## orthorhombic cadmium titanate (Pnma)
GGA-PBEsol results
median of the optical transition energies: 4.688 eV

## triclinic Te2O3F2 (P-1), +3.6% uniaxial strain parallel to [100]
HSE06+BSE results
median of the optical transition energies: 6.723 eV

## orthorhombic Sr3PSb (Pmmn)
r²SCAN results
median of the optical transition energies: 3.518 eV

## orthorhombic aluminum tetraoxycarbide (Cmc2_1)
TASK results
median of the optical transition energies: 11.49 eV

## Ge (P43212), +3% biaxial strain in the (100) plane, other dimensions held
DFT-LDA results
median of the optical transition energies: 1.860 eV
E_strained − E_unstrained: 16.15 meV/atom
average in-plane normal stress (+ tensile, − compressive): 4.021 GPa

## monoclinic PbS3 (P2_1/m), at 1.5 GPa
r2SCAN+rVV10 results
median of the optical transition energies: 2.042 eV

## hexagonal delafossite YCuO2, (0001) in-plane biaxial strain of -3%
r²SCAN results
median of the optical transition energies: 6.944 eV
E_strained − E_unstrained: 18.61 meV/atom
average in-plane normal stress (+ tensile, − compressive): -6.487 GPa

## rhombohedral lead zirconate (R3c)
HSE results
median of the optical transition energies: 7.446 eV